First-principles data

HSE06 on r²SCAN geometries predicts that Ga_P at the P core of the 30° Shockley partial dislocation in boron monophosphide (BP) (No. 216) (Burgers vector 1/6⟨112⟩, line along ⟨110⟩, glide plane (111), core structure: glide set, with its core atoms paired along the line, one defect per 12.8 Å of line) (remark: not checked against measurements) has a thermodynamically stable defect charge state at the core, midgap Fermi level of -2 e, a stable q (bulk site, E_F − E_V = E_g/2) of -1 e, a charge transition level ε(+1/0) in the bulk, relative to the VBM of 0.13 eV, a charge transition level ε(0/-1) in the bulk, relative to the VBM of 0.63 eV and a charge transition level ε(-1/-2) in the bulk, relative to the VBM of 1.30 eV. LAK on r²SCAN geometries gives an O atom (bonded to 1 In, 1 Ga and 2 Zn at 1.89 to 2.26 Å) in a-In–Ga–Zn–O with cation ratio In:Ga:Zn = 1:3:2 (defect-free, quenched sample 8) (remark: such values missed their lab check; a learned potential made the glass) a ¹⁷O C_Q of 3.13 MHz. optB86b-vdW on r²SCAN geometries predicts that interstitial Na diffusion in zirconium disilicide (ZrSi₂) (No. 63) (axes c < a < b) (remark: not checked against measurements) has a migration barrier E_m (∥ [001]) of 0.99 eV, an E_m in the (010) plane of 1.18 eV, an upper bound on the migration barrier for three-dimensional diffusion of 3.20 eV and a solution energy at the highest saddle point, relative to bulk Na of 5.37 eV. DFT-PBEsol gives w-ZnO with 4.17% La and 2.08% compensating vacancies on the cation sublattice (stress-free, one quasi-random Zn45La2O48 cell, uniform polarization reversal through the layered hexagonal structure) (remark: the same calculation in r2SCAN+rVV10 missed its lab check; real films switch at far lower fields) an ideal coercive field from the steepest point of the switching energy profile, forward of 19.0 MV/cm and an ideal coercive field from the steepest point of the switching energy profile, backward of 19.6 MV/cm. r²SCAN+rVV10//rev-vdW-DF2 predicts that the reaction NiCp(NO)* → Ni(cyclo[CCHCHCHCH])(NO)* + H* on Ni-terminated δ-Ni2Si(100) (axes b < a < c) precovered with 5.7 CH3 per nm² (1.05 nm² cell) (remark: the same calculation in rev-vdW-DF2 missed its lab check on clean surfaces' barriers; the layer rearranges into a higher form than its reference, and a lower one may exist; it binds differently on the clean surface) has a ΔΔE_TS (covered − clean, each vs. gas phase) of 1.92 eV. r²SCAN with HSE06 band edges gives a Ce substitutional on Sr (Ce_Sr) in cubic strontium titanium oxide (No. 221) (in the growth that favours it most, with chemical potentials relative to the elements of -2.09 eV for Ce and -1.53 eV for Sr) (remark: not checked against measurements) a defect formation energy of the +2 charge state for E_F at the valence band edge of -5.44 eV, a defect formation energy of the +1 charge state for E_F at the valence band edge of -3.51 eV and a defect formation enthalpy with the Fermi energy at midgap of -2.11 eV. DFT (r2SCAN) gives Bi at the coincidence interface of Mo(110) with Al-terminated α-Al2O3(0001) (substituting on the most compressed Mo site, one solute atom per 0.77 nm², matched at 11:4 surface cells, rotated by 7.1°, Al2O3 strained by 2.4% and -3.9%) (remark: not checked against measurements; an idealized interface, with no sites tried inside the Al2O3; the cell's two interfaces act on each other across the thin layer) an E_seg relative to a substitutional site in bulk Mo (negative if bound) of 1.06 eV. HSE06 on r²SCAN geometries predicts that a Zn atom (bonded to 3 O; to 4 O without the defect; 1.98 Å from the defect) at an O vacancy holding one H (charge -1; as H on metal; the missing O was bonded to 1 In and 3 Zn; nearest metals In at 1.6 Å, Zn at 2.0 Å, Zn at 2.0 Å, Zn at 2.2 Å and Zn at 3.1 Å) in a-In–Ga–Zn–O with cation ratio In:Ga:Zn = 2:1:3 (remark: such values missed their lab check; a learned potential made the glass; it may ionize in a larger cell; metals trap two of the electrons, and in HSE06 such forms are almost never as stable as charge +1) has a ⁶⁷Zn C_Q of -11.8 MHz. rev-vdW-DF2//r²SCAN+rVV10 gives the reaction H* + H* → H2(g) (recombinative desorption) at two bonded surface atoms (Ga-H and N-H) on biaxially strained GaN(101̄0) (+1.5% in plane, otherwise clean) (1.35 nm² cell) (remark: r2SCAN+rVV10 missed its lab check on barriers) an E_a of 2.35 eV and a reverse barrier height with respect to the products in their adsorbed state of 0.73 eV. DFT-PBEsol predicts that the band of the C-H stretch of CH3 bonded to N (the highest in wavenumber of 4 such; 2 modes per cell) at the reacting site after the step Ti(NMe2)4 → Ti(NMe2)3* + NMe2* on clean Ru(0001) (1.0 nm² cell) (remark: such values missed their lab check in r2SCAN+rVV10; the product may have lower forms) has a harmonic freq. (intensity-weighted avg.) of 3033 cm-1. HSE06+D3(BJ) gives an extra hydrogen atom in an interstitial position near the boundary between Al₂O₃ (amorphous) and MoS₂ (monolayer) (0.4 Å into the monolayer MoS2 from interface 2, bonded to 1 S at charge +1, bonded to 1 S at charge -1) (remark: one site in one model) a net spin polarization N↑ − N↓ in charge state 0 of 1 Bohr magnetons, a nearest-neighbor distance of the H atom, to S, charge state 0 of 1.374 angstrom, an IAO-based partial atomic charge on H at total charge 0 of 0.10 e and a highest Hirshfeld atomic spin density, on Mo, q = 0 of 0.70 Bohr magnetons. B3LYP-D4/C-PCM predicts that the third intermediate in the aqueous cleavage of the Ti-O bond of Ti(OH)F2-OTi(OH)3 (a cluster model of TiO2) by H2O2 (keeping its O-O bond) (3 further explicit waters, etchant at 1 mol/L, a path on which the metal first binds the new group; at this point: with the bond whole and a new group other than water on the metal) has an internuclear distance of the scissile Ti–O bond to the leaving group of 1.909 angstrom.